Simulation summary

r2SCAN gives a defect pair of a missing silicon atom and an interstitial fluorine atom in 4H-SiC (ground-state structure at each charge state q) (remark: the spin is unsure; not checked against measurements) a relaxation volume (charge -1, Fermi level at the valence band top) of 7.1 Å³, a relaxation volume (charge -1, Fermi level at the conduction band bottom) of 6.7 Å³, a slope of the formation energy with tensile biaxial strain in the (001) plane (charge -1, Fermi level at the valence band top) of -171 meV/%, a slope of the formation energy with tensile strain under uniaxial stress along [100] (charge -1, Fermi level at the valence band top, minimum over orientations) of -82 meV/% and a slope of the formation energy with tensile strain under uniaxial stress along [100] (charge -1, Fermi level at the valence band top, maximum over orientations) of -40 meV/%.
DD-r2SCAN gives a defect pair of a lutetium-for-hafnium substitution and a titanium-for-hafnium substitution in monoclinic HfO2 (ground-state structure at each charge state q) (remark: not checked against measurements) a relaxation volume (charge -1, Fermi level at the valence band top) of 1.6 Å³, a relaxation volume (charge -1, Fermi level at the conduction band bottom) of 0.4 Å³, a slope of the formation energy with tensile biaxial strain in the (001) plane (charge -1, Fermi level at the valence band top) of 1 meV/% and a slope of the formation energy with tensile strain under uniaxial stress along [100] (charge -1, Fermi level at the valence band top) of -45 meV/%.
HSE06 gives a defect pair of an aluminum-for-silicon substitution and an interstitial lithium atom in low quartz (SiO2) (ground-state structure at each charge state q) (remark: not checked against measurements) a relaxation volume (charge 0) of 14.7 Å³, a slope of the formation energy with tensile biaxial strain in the (001) plane (charge 0) of -70 meV/%, a slope of the formation energy with tensile strain under uniaxial stress along [100] (charge 0, minimum over orientations) of -43 meV/% and a slope of the formation energy with tensile strain under uniaxial stress along [100] (charge 0, maximum over orientations) of -15 meV/%.
HSE06 gives a defect pair of beryllium at a substitutional site and tin at a substitutional site in cubic diamond (C) (ground-state structure at each charge state q) a relaxation volume (charge 0) of 15.7 Å³, a slope of the formation energy with tensile biaxial strain in the (001) plane (charge 0) of -810 meV/%, a slope of the formation energy with tensile strain under uniaxial stress along [110] (charge 0, minimum over orientations) of -516 meV/% and a slope of the formation energy with tensile strain under uniaxial stress along [110] (charge 0, maximum over orientations) of -286 meV/%.
DD-r2SCAN gives a defect pair of a germanium-for-aluminum substitution and a silicon-for-aluminum substitution in alpha-Al2O3 (R-3c) (ground-state structure at each charge state q) (remark: not checked against measurements) a relaxation volume (charge 0) of 8.3 Å³, a slope of the formation energy with tensile biaxial strain in the (001) plane (charge 0) of -285 meV/% and a slope of the formation energy with tensile strain under uniaxial stress along [100] (charge 0) of -101 meV/%.
HSE06 predicts that a defect pair of a manganese-for-gallium substitution and an interstitial lithium atom in alpha-GaN (ground-state structure at each charge state q) (remark: not checked against measurements) has a relaxation volume (charge 0) of 8.2 Å³, a slope of the formation energy with tensile biaxial strain in the (001) plane (charge 0) of -170 meV/%, a slope of the formation energy with tensile strain under uniaxial stress along [100] (charge 0, minimum over orientations) of -62 meV/% and a slope of the formation energy with tensile strain under uniaxial stress along [100] (charge 0, maximum over orientations) of -49 meV/%.